DFT (PBEsol) gives the (100) surface of TmFe4Si2 (P42/mnm) (6.9 Å film) a work function of 4.64 eV.
DFT (r2SCAN) predicts that the monoclinic Ti₃Ta₂C₄(001) surface (C2/m, #12) (6.5 Å thick film) has a work function of 3.79 eV.
DFT (r2SCAN) predicts that the tetragonal LaScP(100) surface (I4/mmm, #139) (4.2 Å thick film) has a work function of 2.86 eV.
DFT (PBEsol) gives the (11-20) surface of Y4RuCu2Zn (R-3m) (4.9 Å film) a work function of 3.00 eV.
DFT (r2SCAN) predicts that the trigonal Mg₆Pt₂Ag(101̄0) surface (P3̄m1, #164) (8.0 Å thick film) has a work function of 3.84 eV.
DFT (PBEsol) predicts that a sheet of NbWS2Te2 has a work function of 4.93 eV.
hybrid DFT (HSE06) predicts that the cubic IrGe₂(110) surface (Fm3̄m, #225) (12.5 Å thick film) has a work function of 4.73 eV.
r2SCAN+SOC predicts that the (11-20) surface of Hf4AuGeN2 (P-6m2) (8.0 Å film) has a work function of 3.57 eV.
hybrid DFT (HSE06) predicts that the tetragonal InGaAsSb(110) surface (P4mm, #99) (16.1 Å thick film) has a work function of 4.30 eV.
DFT (PBEsol) predicts that a thin film exposing the (110) face of Zr₄NbPd₃ (about 7 Å thick, with silver in place of the outermost palladium) has a work function of 4.22 eV.
optB88-vdW gives the orthorhombic Ti₂TaAl₃(010) surface (Cmmm, #65) (11.9 Å thick film) a work function of 4.16 eV.
DFT (PBEsol) predicts that the orthorhombic SrMgGe(100) surface (Pnma, #62) (15.5 Å thick film) has a work function of 4.16 eV.
DFT (PBEsol) predicts that the beta-iron monoboride(001) surface (5.9 Å thick film) has a work function of 4.80 eV. Experiment gives FeB (Pnma) a work function of 3.6 eV.
vdW-DF-cx predicts that the tetragonal LaIr₂B₂C(100) surface (I4/mmm, #139) (3.8 Å thick film) has a work function of 3.87 eV.
DFT (r2SCAN) gives the tetragonal CaY₂Zn₂(101) surface (P4/mbm, #127) (11.8 Å thick film) a work function of 3.04 eV.
r2SCAN+D3(BJ)-ATM gives Sb on the Se site (site 1 of 2) in a sheet of Zr₃S₂Se₄ (1 out of 12) (remark: doubtful) a work function of 5.77 eV.